Computed values

Compound & Space group & Functional & N(E) within ~0.2 eV of E_F [states/eV per atom] & Fermi velocity averaged over the Fermi surface [10⁵ m/s] \\
\hline
titanium aluminide (TiAl) & #129 & GGA-PBEsol & 0.919 & 2.674 \\